1. La2NiZnB [P4/mmm]: optB86b-vdW mean density of states in a window of roughly ±0.4 eV centred on E_F 0.863 states/eV per atom
2. PtCo3Si8 [Pm-3m]: LDA mean density of states in a window of roughly ±0.4 eV centred on E_F 0.307 states/eV per atom
3. RuPdCaGe2 [I-4m2]: HSE06 mean density of states in a window of roughly ±0.4 eV centred on E_F 0.267 states/eV per atom
4. BaPbIn2N2 [Imma]: LDA mean density of states in a window of roughly ±0.4 eV centred on E_F 0.299 states/eV per atom